DFT results

DFT (PBEsol) run on GST124 (GeSb2Te4), free-standing 2D crystal, biaxially strained in plane by +0.75% (remark: doubtful: the gap is so narrow that the bands may be inverted) finished: hole effective mass (harmonic mean over directions) = 0.249 m₀